Computed values

r2SCAN+rVV10 predicts that Sn₅S₇ (space group P3̄m1) has a density of states within about 0.4 eV of the Fermi energy of 0.351 states/eV per atom. DFT (r2SCAN) predicts that ZrCo₅NiGe₆ (space group Cmm2) (+1% biaxial strain in the (010) plane) has an a of 5.138 Å, a b lattice parameter of 8.599 Å, a c lattice constant of 7.811 Å, a mass per unit volume of 8.473 g cm⁻³, a ⟨d_NN⟩ of 2.458 Å and a shortest Ge–neighbor distance in the first coordination shell of 2.426 Å. PET-OMat-S (machine-learned potential) gives Ta₄VMn₅ (space group P4/mmm) (+2% biaxial strain in the (001) plane) an average volume per atom of 14.3 Å³ per atom. DFT (PBEsol) predicts that SrLiSb (space group P6₃/mmc) has a bulk elastic modulus of 36 GPa. DFT (PBEsol) predicts that PdAu (space group R-3m) (-3% biaxial strain in the (11-20) plane) has a computed E_g of 0.00 eV. DFT (r2SCAN) predicts that KReBr₆ (space group R3̄) (-3% biaxial strain in the (0001) plane, other dimensions held) has a density of states within about 0.2 eV of the Fermi energy of 0.492 states/eV per atom, a spin polarization near the Fermi level of 99.99 %, a maximum atom-resolved spin moment of 1.797 μB, an E_strained − E_unstrained of 6.961 meV atom⁻¹ and an average in-plane normal stress (+ tensile, − compressive) of -1.163 GPa. hybrid DFT (HSE06) gives CaPtSb₂ (space group P4/nmm) (remark: doubtful: it includes the strain energy of another functional's geometry) a ΔH_f of -0.73 eV atom⁻¹. DFT (r2SCAN) gives Mg2PbZnTe4 (space group Pm) an average volume per atom of 34.1 Å³ per atom. SG4 gives La₄Sc₄Ge₄CN (space group Cmmm) a density of states within about 0.4 eV of the Fermi energy of 0.502 states/eV per atom. PET-OMat-S (machine-learned potential) gives IrPtNi₄Al₆ (space group I4mm) an average volume per atom of 12.9 Å³ per atom. DFT (r2SCAN) predicts that Pb₄ZnSeTe₄ (space group I4/mmm) has an average volume per atom of 32.8 Å³ per atom. PET-OMat-S (machine-learned potential) gives ordered W₀.₆Mo₀.₄N (space group Cm) (-0.5% biaxial strain in the (001) plane) an average volume per atom of 10.2 Å³ per atom. PET-OMat-S (machine-learned potential) gives SrAuIn (space group Pnma) (+2.25% biaxial strain in the (001) plane, other dimensions held) an E_strained − E_unstrained of 7.825 meV atom⁻¹ and an average in-plane normal stress (+ tensile, − compressive) of 1.940 GPa. DFT (LDA) gives Na₂InH₅ (space group P4/mmm) a ΔH_f of -0.05 eV atom⁻¹. RPA@r2SCAN predicts that LiCrSe₂ (space group P3̄m1) (remark: doubtful: it includes the strain energy of another functional's geometry) has a ΔH_f of -1.06 eV atom⁻¹. SevenNet-l3i5+D3(BJ) (machine-learned potential) gives H2InCl5 (space group P1) a lowest optical-branch frequency at the BZ center (negative for an imaginary mode) of 46.80 cm^-1. DFT (PBEsol) predicts that SrCuGe₃ (space group I4mm) has a lowest optical-branch frequency at the BZ center (negative for an imaginary mode) of 95.29 cm^-1. DFT (r2SCAN) predicts that PbLa₂ZrO₆ (space group R32) has an average volume per atom of 17.5 Å³ per atom. SevenNet-l3i5 (machine-learned potential) predicts that Ta₂MoPd₉ (space group P4/mmm) has a bulk elastic modulus of 187 GPa. DFT (PBEsol) predicts that Mn₅Tl₂Al (space group I4/mmm) (remark: not the ground state) has a bulk elastic modulus of 117 GPa. HSE06+D3 gives C18H8N4O2 (space group C2/m) (at 6 GPa) a longest O–neighbour distance in the first coordination sphere of 1.228 Å and a relative change in volume ΔV/V_0 of -17.94 %. DD-PBE0 gives 36H-SiC a computed E_g of 2.72 eV. Measurements on SiC (6H, P63mc) find a band gap of 3.02 eV (298 K). hybrid DFT (HSE06) gives Y4LaIn3O12 (space group P-1) a computed E_g of 4.32 eV. PET-OMAD-S+D3(BJ) (machine-learned potential) predicts that BeMg₃TeS₃ (space group Amm2) has a ΔH_f of -1.18 eV atom⁻¹.